r²SCAN predicts that Ta11Al4 (#10) has an average volume per atom of 17.3 A^3/atom.
r²SCAN gives yttrium disulfide (#12) an average volume per atom of 23.0 A^3/atom.
r²SCAN gives Mg2BN2Br (R-3m) an average volume per atom of 14.3 A^3/atom.
r²SCAN gives FeNiSi (Pnma) an average volume per atom of 11.4 A^3/atom.